Calculated properties

Task: estimate the r2SCAN result for SrScS<sub>2</sub>F (P4/mmm, no. 123).
Answer: electron density-of-states effective mass 0.60 mₑ, electron effective density of states (Nc) at 300 K 1.2e+19 cm⁻³, spacing of the two lowest CBs 0.73 eV, hole effective mass m<sub>p</sub>* 0.56 mₑ, valence-band density-of-states effective mass 0.70 mₑ and VB effective density of states at 300 K 1.5e+19 cm⁻³

Q: What does r2SCAN+rVV10 give for Rb<sub>3</sub>PtO<sub>2</sub> (Pnnm, no. 58)?
A: The electron density-of-states effective mass is 13 mₑ, the electron effective density of states (Nc) at 300 K is 1.2e+21 cm⁻³, the energy of the next same-spin conduction band above the lowest conduction band is 0.00 eV, the hole effective mass m<sub>p</sub>* is 9.9 mₑ, the valence-band density-of-states effective mass is 11 mₑ and the VB effective density of states at 300 K is 8.7e+20 cm⁻³.